When Ca1 Cl1 N1 Sr1 [P-3m1] is calculated with PBEsol, the lowest optical phonon at the zone centre (negative if imaginary) is 52.13 cm⁻¹, the mean electronic relative permittivity is 4.773, the long-wavelength refractive index (mean over directions) is 2.185 and the birefringence (extraordinary less ordinary index) is -0.096. When CoAu5 [Cmmm] is calculated with BLYP (remark: not the ground state), the calculated band gap is 0.00 eV. When Ge2 S3 Se1 [Cm] is calculated with rVV10, the mean electron mass is 0.55 electron masses. We ran r2SCAN on Zr8CuRuRh2 [I4/mmm] and found that its lattice constant a is 4.651 Å, its lattice constant c is 21.34 Å, its density is 7.916 g/cm³ and its mean distance to the nearest neighbour is 2.843 Å.